First-principles data

| Crystal | Space group | System | Functional | Result |
|---|---|---|---|---|
| rhombohedral BaTiO3 | R3m | Sr on Ti's site | r²SCAN | QTAIM charge of the Sr atom with the defect in the 0 charge state 1.55 e |
| first intermediate in the aqueous cleavage of the Si-N bond of Si(NH2)(OH)2-NHSiH3 (a cluster model of silicon nitride) by two HF | - | 3 further explicit waters, etchant at 1 mol/L, its parts already together, associative path; at this point: adduct | ωB97M-V/SMD//B3LYP-D4 | Si(central)–N(leaving) Wiberg index 0.76; central Si atomic charge (IAO) 1.85 e; IAO charge on the leaving N -1.19 e; new-bond Si–F Wiberg index 0.46 |